Simulation summary

DFT (r2SCAN) predicts that Ru<sub>2</sub>TaHfO<sub>8</sub> (C2/m, #12) has a mean distance from Ru to its 6 nearest neighbours of 2.019 Å.